{"compound": "ScIr7", "space_group": "Fm-3m", "method": "r2SCAN", "average QTAIM atomic volume of Sc [Å³]": 8.4, "average QTAIM atomic volume of Ir [Å³]": 15.4}
{"compound": "monoclinic TiTeSe", "space_group": "P2_1/m, #11", "method": "r²SCAN+rVV10", "average QTAIM atomic volume of Ti [Å³]": 10.2, "average QTAIM atomic volume of Te [Å³]": 35.1, "average QTAIM atomic volume of Se [Å³]": 30.1}
{"compound": "rhombohedral Pu3ScLi4Se8", "space_group": "R-3m, #166", "method": "r2SCAN", "average QTAIM atomic volume of Li [Å³]": 4.2, "average QTAIM atomic volume of Sc [Å³]": 11.2, "average QTAIM atomic volume of Pu [Å³]": 21.0, "average QTAIM atomic volume of Se [Å³]": 35.6}
{"compound": "monoclinic C12H8Br2O2S", "space_group": "C2/c, #15", "method": "r²SCAN+rVV10", "average QTAIM atomic volume of C [Å³]": 11.2, "average QTAIM atomic volume of H [Å³]": 6.6, "average QTAIM atomic volume of O [Å³]": 17.4, "average QTAIM atomic volume of S [Å³]": 6.9, "average QTAIM atomic volume of Br [Å³]": 36.5}
{"compound": "tetragonal Pd2Sc2La", "space_group": "I4/mmm, #139", "method": "r2SCAN", "average QTAIM atomic volume of La [Å³]": 25.8, "average QTAIM atomic volume of Sc [Å³]": 13.0, "average QTAIM atomic volume of Pd [Å³]": 32.1}
{"compound": "tetragonal Cr2TiB2", "space_group": "I4/mmm, #139", "method": "r2SCAN", "average QTAIM atomic volume of Ti [Å³]": 8.9, "average QTAIM atomic volume of Cr [Å³]": 10.0, "average QTAIM atomic volume of B [Å³]": 10.4}
{"compound": "rhombohedral AuPd8Y3", "space_group": "R3m, #160", "method": "r2SCAN", "average QTAIM atomic volume of Y [Å³]": 15.1, "average QTAIM atomic volume of Pd [Å³]": 18.7, "average QTAIM atomic volume of Au [Å³]": 22.9}
{"compound": "tetragonal Ta4MnBa3O15", "space_group": "P4/mbm, #127", "method": "r²SCAN+U", "average QTAIM atomic volume of Ba [Å³]": 22.1, "average QTAIM atomic volume of Mn [Å³]": 6.7, "average QTAIM atomic volume of Ta [Å³]": 9.0, "average QTAIM atomic volume of O [Å³]": 13.3}
{"compound": "monoclinic NiGeS3", "space_group": "C2/m, #12", "method": "r²SCAN+rVV10", "average QTAIM atomic volume of Ni [Å³]": 12.9, "average QTAIM atomic volume of Ge [Å³]": 12.6, "average QTAIM atomic volume of S [Å³]": 25.2}
{"compound": "monoclinic ZrHf3Si4", "space_group": "Pm, #6", "method": "r2SCAN", "average QTAIM atomic volume of Hf [Å³]": 14.7, "average QTAIM atomic volume of Zr [Å³]": 14.5, "average QTAIM atomic volume of Si [Å³]": 19.6}
{"compound": "cubic Au4GeBi", "space_group": "F-43m, #216", "method": "r2SCAN", "average QTAIM atomic volume of Au [Å³]": 19.8, "average QTAIM atomic volume of Ge [Å³]": 20.4, "average QTAIM atomic volume of Bi [Å³]": 23.9}
{"compound": "cubic PdMgLa4", "space_group": "F-43m, #216", "method": "r2SCAN", "average QTAIM atomic volume of La [Å³]": 32.3, "average QTAIM atomic volume of Mg [Å³]": 30.9, "average QTAIM atomic volume of Pd [Å³]": 31.8}
{"compound": "Ta3Ru2Pt", "space_group": "Pmma", "method": "r2SCAN", "average QTAIM atomic volume of Ta [Å³]": 13.5, "average QTAIM atomic volume of Ru [Å³]": 17.9, "average QTAIM atomic volume of Pt [Å³]": 19.7}
{"compound": "InAs2Se6", "space_group": "C2/c", "method": "r²SCAN+rVV10", "average QTAIM atomic volume of In [Å³]": 20.1, "average QTAIM atomic volume of As [Å³]": 21.3, "average QTAIM atomic volume of Se [Å³]": 33.1}
{"compound": "tetragonal RhMn3La2P4", "space_group": "P-4m2, #115", "method": "r2SCAN", "average QTAIM atomic volume of La [Å³]": 22.0, "average QTAIM atomic volume of Mn [Å³]": 11.8, "average QTAIM atomic volume of Rh [Å³]": 17.5, "average QTAIM atomic volume of P [Å³]": 21.4}
{"compound": "Fe4Pd15Sn", "space_group": "P4/mmm", "method": "r2SCAN", "average QTAIM atomic volume of Fe [Å³]": 10.9, "average QTAIM atomic volume of Pd [Å³]": 15.7, "average QTAIM atomic volume of Sn [Å³]": 15.3}
{"compound": "orthorhombic Sn2Al2Sr2Ba", "space_group": "Immm, #71", "method": "r2SCAN", "average QTAIM atomic volume of Ba [Å³]": 29.9, "average QTAIM atomic volume of Sr [Å³]": 23.2, "average QTAIM atomic volume of Al [Å³]": 24.9, "average QTAIM atomic volume of Sn [Å³]": 53.2}
{"compound": "monoclinic Ni4Ge3Si", "space_group": "P2_1/m, #11", "method": "r2SCAN", "average QTAIM atomic volume of Ni [Å³]": 11.9, "average QTAIM atomic volume of Ge [Å³]": 14.4, "average QTAIM atomic volume of Si [Å³]": 12.6}
{"compound": "monoclinic C8H16CuF6N4O4V", "space_group": "P2/c, #13", "method": "r²SCAN+rVV10", "average QTAIM atomic volume of F [Å³]": 15.2}
{"compound": "tetragonal InAg2Mg5", "space_group": "I4/mcm, #140", "method": "r2SCAN", "average QTAIM atomic volume of Mg [Å³]": 8.6, "average QTAIM atomic volume of Ag [Å³]": 37.2, "average QTAIM atomic volume of In [Å³]": 50.6}
{"compound": "orthorhombic PuUY2O8", "space_group": "Pmmm, #47", "method": "r²SCAN+U", "average QTAIM atomic volume of Y [Å³]": 11.8, "average QTAIM atomic volume of U [Å³]": 13.7, "average QTAIM atomic volume of Pu [Å³]": 15.3, "average QTAIM atomic volume of O [Å³]": 12.4}
{"compound": "orthorhombic CoAgCa2F8", "space_group": "Cmmm, #65", "method": "r²SCAN+U", "average QTAIM atomic volume of Ag [Å³]": 18.3, "average QTAIM atomic volume of Ca [Å³]": 11.9, "average QTAIM atomic volume of Co [Å³]": 8.1, "average QTAIM atomic volume of F [Å³]": 15.5}
{"compound": "NaAgMoO4", "space_group": "Pnma", "method": "r2SCAN", "average QTAIM atomic volume of Na [Å³]": 8.3, "average QTAIM atomic volume of Ag [Å³]": 19.4, "average QTAIM atomic volume of Mo [Å³]": 10.7, "average QTAIM atomic volume of O [Å³]": 15.9}
{"compound": "orthorhombic Bi3In7", "space_group": "Cmmm, #65", "method": "r²SCAN+rVV10", "average QTAIM atomic volume of In [Å³]": 26.5, "average QTAIM atomic volume of Bi [Å³]": 32.3}
{"compound": "monoclinic C3H7ClN6", "space_group": "C2/m, #12", "method": "r²SCAN+rVV10", "average QTAIM atomic volume of C [Å³]": 4.3, "average QTAIM atomic volume of H [Å³]": 2.9, "average QTAIM atomic volume of N [Å³]": 14.8, "average QTAIM atomic volume of Cl [Å³]": 35.4}
{"compound": "alpha-Ga2O3", "method": "r2SCAN", "average QTAIM atomic volume of Ga [Å³]": 7.1, "average QTAIM atomic volume of O [Å³]": 11.3}
{"compound": "trigonal Ta2Zn4O9", "space_group": "P-3c1, #165", "method": "r2SCAN", "average QTAIM atomic volume of Zn [Å³]": 9.0, "average QTAIM atomic volume of Ta [Å³]": 9.3, "average QTAIM atomic volume of O [Å³]": 12.2}
{"compound": "SrCr2O4", "space_group": "Pmmn", "method": "r²SCAN+U", "average QTAIM atomic volume of Sr [Å³]": 18.1, "average QTAIM atomic volume of Cr [Å³]": 7.7, "average QTAIM atomic volume of O [Å³]": 13.6}
{"compound": "orthorhombic GaNiSc", "space_group": "Pnma, #62", "method": "r2SCAN", "average QTAIM atomic volume of Sc [Å³]": 11.1, "average QTAIM atomic volume of Ni [Å³]": 17.8, "average QTAIM atomic volume of Ga [Å³]": 17.7}
{"compound": "Fe2Ge3", "space_group": "Pcca", "method": "r2SCAN", "average QTAIM atomic volume of Fe [Å³]": 11.6, "average QTAIM atomic volume of Ge [Å³]": 15.6}
{"compound": "M'-type TaYbO4", "method": "r2SCAN", "average QTAIM atomic volume of Yb [Å³]": 11.7, "average QTAIM atomic volume of Ta [Å³]": 9.3, "average QTAIM atomic volume of O [Å³]": 12.6}
{"compound": "tetragonal Ga2Pd2Sr", "space_group": "P4/nmm, #129", "method": "r2SCAN", "average QTAIM atomic volume of Sr [Å³]": 18.4, "average QTAIM atomic volume of Pd [Å³]": 23.4, "average QTAIM atomic volume of Ga [Å³]": 17.3}